First-principles data

HISS run on As2 Ge1, v_As⁰ (site 4 of 4) in a sheet, 48-atom cell finished: electron affinity = 4.7 eV
HISS run on Co2 Cu1 F8 Sr1 [Cmmm], (010) face, 7.2 Å film finished: electron affinity = 4.5 eV